Calculations on a carbon dopant on an oxygen site in HfZrO4 [Pc] (on the O site with 2 Hf + 2 Zr neighbours at a mean 2.19 Å, net spin 1 μB at charge +3 and 0 μB at charge +2) with r2SCAN + one-dimensional multiphonon theory with HSE06 coupling (remark: it has rearranged away from the named sites; the host also self-traps holes; such values missed their lab check badly, and real capture can be far faster) yield a direct multiphonon hole capture cross-section at room temperature, charge state +2 of 1.6e-20 cm².